Task: estimate the r2SCAN ΔSCF on r2SCAN+rVV10 geometries result for a Si atom (in Cl4HOSi2; bonded to 3 Cl and Si) of the adsorbed product of the step O-Si(SiCl3)Cl2* + H2O → O-Si(SiCl3)Cl(OH)* + HCl (earlier: Si2Cl6 binds at O-H and loses Cl as HCl; SiCl3 = trichlorosilyl) on α-cristobalite SiO$_{2}$(101) surface with 4.9 single silanol groups per nm² (adsorbed at an areal density of 0.61/nm²) (remark: its lab check passed, but had no case like this; the product may have lower forms).
Answer: binding energy E$_{b}$ of the silicon 2p3/2 level with respect to the vacuum level of the surface without adsorbates (calibrated to one measured line) 108.75 eV, Si 2p3/2 CLS relative to the substrate component 0.10 eV, Si 2p3/2 CLS in the initial-state approximation, relative to the substrate peak 0.80 eV and final-state contribution to the Si 2p3/2 core-level shift relative to the substrate peak -0.70 eV

Q: What does r2SCAN ΔSCF on r2SCAN+rVV10 geometries give for a surface Si atom (bonded to 3 Si, and to N of the adsorbate; 0.3 Å below the adsorbate-free surface's top heavy atom; one of 2 alike) beside reacted Ta(NMe2)5 (split into C6H18N3Ta (on Si) and 2 × C2H6N (on Si)) on unpassivated silicon (100) in the p(2×2) tilted-dimer structure (adsorbed at an areal density of 0.85/nm²) (remark: its lab check passed, but had no case like this; other products may be lower)?
A: The binding energy E$_{b}$ of the silicon 2p3/2 level with respect to the vacuum level of the surface without adsorbates (calibrated to one measured line) is 104.80 eV, the Si 2p3/2 CLS relative to the substrate component is 0.55 eV, the Si 2p3/2 CLS in the initial-state approximation, relative to the substrate peak is 0.34 eV and the final-state contribution to the Si 2p3/2 core-level shift relative to the substrate peak is 0.21 eV.

Task: estimate the RPBE ΔSCF on r2SCAN+rVV10 geometries result for a surface Si atom (bonded to 4 Ni and Si, and to Si of the adsorbate; 0.1 Å above the adsorbate-free surface's top heavy atom) beside intact adsorbed SiH3Cl on clean NiSi(010) (Pnma setting, b the shortest axis) (adsorbed at an areal density of 0.89/nm²) (remark: its lab check passed, but had no case like this; the thin slab distorts; the surface is metastable, as it has a lower form; partly dissociated, with a bond stretched by over 18%; at best metastable, as a reacted form is lower).
Answer: Si 2p3/2 XPS peak position on a Fermi-referenced binding-energy scale calibrated with one measured line 99.22 eV and Si 2p3/2 CLS relative to the substrate component -0.45 eV

Q: What does r2SCAN ΔSCF on r2SCAN+rVV10 geometries give for OH/NH-terminated β-Si$_{3}$N$_{4}$(0001) with 6.0 OH nm⁻² and 6.0 NH nm⁻² (remark: its lab check passed, but had no case like this; the surface is metastable, as it has a lower form)?
A: The Si 2p3/2 core ionization energy at an interior site around 4 Å deep (from the vacuum level, calibrated to one experimental peak) is 107.09 eV and the N 1s core ionization energy at an interior site around 4 Å deep (from the vacuum level, calibrated to one experimental peak) is 402.82 eV.

Task: estimate the r2SCAN ΔSCF on r2SCAN+rVV10 geometries result for a surface Si atom (bonded to 3 Co and 3 Si, and to O of the adsorbate; 0.1 Å below the adsorbate-free surface's top heavy atom) beside reacted acetic acid (split into C2H3O (on Co and Si) and OH (on Si)) on bare CoSi2(111), ending in a Si-Co-Si trilayer (coverage 0.91 per nm²) (remark: its lab check passed, but had no case like this; other products may be lower).
Answer: Si 2p3/2 XPS peak position on a Fermi-referenced binding-energy scale calibrated with one measured line 99.73 eV, Si 2p3/2 CLS relative to the substrate component 0.34 eV, Si 2p3/2 CLS in the initial-state approximation, relative to the substrate peak 0.28 eV and final-state contribution to the Si 2p3/2 core-level shift relative to the substrate peak 0.06 eV

Q: What does r2SCAN ΔSCF on r2SCAN+rVV10 geometries give for a surface Si atom (bonded to 2 Si and 4 Ti, and to S of the adsorbate; 0.2 Å above the adsorbate-free surface's top heavy atom) beside reacted SF6 (split into F3S (on Si) and 3 × F (on Ti)) on bare C54-phase TiSi$_{2}$(001) (adsorbed at an areal density of 0.64/nm²) (remark: its lab check passed, but had no case like this; the thin slab distorts; the surface is metastable, as it has a lower form; other products may be lower)?
A: The Si 2p3/2 XPS peak position on a Fermi-referenced binding-energy scale calibrated with one measured line is 99.19 eV, the Si 2p3/2 CLS relative to the substrate component is 0.21 eV, the Si 2p3/2 CLS in the initial-state approximation, relative to the substrate peak is 0.27 eV and the final-state contribution to the Si 2p3/2 core-level shift relative to the substrate peak is -0.06 eV.

Task: estimate the r2SCAN ΔSCF on r2SCAN+rVV10 geometries result for a Si atom (in Cl2HSi; bonded to H and 2 Cl, and to O of the surface) of reacted SiHCl3 (split into Cl2H2OSi (with OH from the slab, with no bond to the surface) and Cl (on Al)) on amorphous Al2O3 with 7.2 OH per nm² (coverage 0.90 per nm²) (remark: its lab check passed, but had no case like this; one small patch, and a learned potential made the glass; the surface is metastable, as it has a lower form; other products may be lower).
Answer: binding energy E$_{b}$ of the silicon 2p3/2 level with respect to the vacuum level of the surface without adsorbates (calibrated to one measured line) 108.01 eV

Q: What does r2SCAN ΔSCF on r2SCAN+rVV10 geometries give for a surface Si atom (bonded to H, Si and Ge, and to C of the adsorbate; 0.1 Å below the adsorbate-free surface's top heavy atom) beside intact adsorbed 1,3-dimethylimidazol-2-ylidene on Si0.5Ge0.5(100)-(2×1), with one H on each dimer atom (coverage 0.82 per nm²) (remark: one random arrangement of the alloy; at best metastable, as a reacted form is lower; a bond of the surface opens)?
A: The binding energy E$_{b}$ of the silicon 2p3/2 level with respect to the vacuum level of the surface without adsorbates (calibrated to one measured line) is 104.94 eV, the Si 2p3/2 CLS relative to the substrate component is 0.98 eV, the Si 2p3/2 CLS in the initial-state approximation, relative to the substrate peak is 0.59 eV and the final-state contribution to the Si 2p3/2 core-level shift relative to the substrate peak is 0.39 eV.

Q: What does RPBE ΔSCF on r2SCAN+rVV10 geometries give for a Si atom (bonded to 3 H, and to 3 Mo of the surface) of intact adsorbed Si2H6 on Mo(110) (clean surface) (adsorbed at an areal density of 0.89/nm²) (remark: its lab check passed, but had no case like this; partly dissociated, with a bond stretched by over 18%; at best metastable, as a reacted form is lower)?
A: The Si 2p3/2 XPS peak position on a Fermi-referenced binding-energy scale calibrated with one measured line is 99.89 eV.